Simulation summary

compound  symmetry  system  functional  remark  max. power factor/τ (T = 300 K) [×10¹⁰ W/(m K² s)]  max. power factor/τ (T = 600 K) [×10¹⁰ W/(m K² s)]  max. power factor/τ (T = 900 K) [×10¹⁰ W/(m K² s)]
C14H26N2O12Zn  P-1, No. 2  holes in the valence band  r2SCAN with spin–orbit coupling  The holes are so heavy that they may hop rather than move in bands, which the calculation assumes  1.7  1.0  0.84